Computed values

an O vacancy near the interface of amorphous SiO2 on amorphous InGaZnO4, 3.1 Å into the amorphous InGaZnO4 from interface 2, at a site bonded to 1 Ga + 1 In + 1 Zn by TASK (remark: one site in one model; shallow levels aren't counted; a lower structure may be missing) => equilibrium trap charge state with EF at Ev of a-InGaZnO4 2 e, stable charge state at the CBM of amorphous InGaZnO4 0.00 e